Computed values

We ran HSE06 on near-interfacial V_O defect with one F atom added, a-Hf0.5Zr0.5O2 on a-SiO2 (depth in a-Hf0.5Zr0.5O2 = 0.3 Å, relative to interface 1) (remark: one site in one model; a lower structure may be missing; not checked against measurements) and found that its fluorine binding energy with respect to interstitial F 4.8 Å into amorphous SiO2 (positive = bound), Fermi level at the valence-band maximum of amorphous Hf0.5Zr0.5O2 is 3.46 eV and its F dissociation energy to interstitial F 4.8 Å into a-SiO2, E_F at mid-gap of a-Hf0.5Zr0.5O2 is 3.46 eV.